DFT results

When orthorhombic BiScO3 (space group Pnma, #62) is calculated with r²SCAN+D3(BJ)-ATM, the calculated smallest direct gap is 3.388 eV.
We ran mBEEF on hexagonal AuBaO2 (space group P6_3/mmc, #194) (remark: doubtful: it includes the strain energy of another functional's geometry) and found that its energy of formation is -1.63 eV per atom.
We ran r²SCAN on Hf2Ti2CrN4 (space group Cm) and found that its mean distance from Ti to its 5 nearest neighbours is 2.155 Å and its mean distance from Hf to its 5 nearest neighbours is 2.179 Å.
When V_{Br}⁰ in rhombohedral Hg2NaKBr6 (space group R-3, #148) (40 atoms per supercell) is calculated with LDA, the net spin moment of the cell is 0.948 μB and the largest spin moment on one atom is 0.266 μB.
When Zn_{Ni} in orthorhombic Sn2CuNi (space group Pmma, #51) (1-in-8 replacement) is calculated with GAM (remark: doubtful: it includes the strain energy of another functional's geometry), the substitution energy is 0.43 eV.
When the (110) surface of monoclinic NiWO4 (nickel tungstate) (space group P2/c, #13) (7.1 Å thin film) is calculated with GGA-PBEsol (remark: not the ground state), the largest spin moment on one atom is 1.520 μB.
When the (001) surface of VW4Si10 (space group Fmmm) (11.3 Å film) is calculated with r²SCAN+SOC, the density of states within about 0.2 eV of the Fermi level is 0.453 states/eV per atom.
We ran GGA-PBEsol on Sb_{S} (site 3 of 4) in triclinic Mo3MgS4 (space group P-1, #2) (1-in-16 replacement) and found that its substitution energy is 2.51 eV.
We ran r²SCAN on tetragonal GaZnNi (space group P4_2/mmc, #131) and found that its density of states within about 0.4 eV of the Fermi level is 0.358 states/eV per atom.
When monoclinic SnGe3CSi7 (space group Cm, #8) is calculated with PET-OMat-S (machine-learned potential), the energy of formation is 0.22 eV per atom.
We ran r²SCAN on PtPd3As (space group C2/m) and found that its energy of formation is -0.29 eV per atom.
We ran GGA-PBEsol on P_{S} in monoclinic Al2Cu2STe3 (space group C2, #5) (1-in-4 replacement) and found that its substitution energy is 1.28 eV.